At the HISS level, Sc2GaAl2N5 (scandium gallium aluminum nitride) (I-4m2) shows a calculated band gap of 4.25 eV. According to SCAN, AlTe (Fm-3m) (-0.75% uniaxial strain along [001]) has a calculated band gap of 0.00 eV.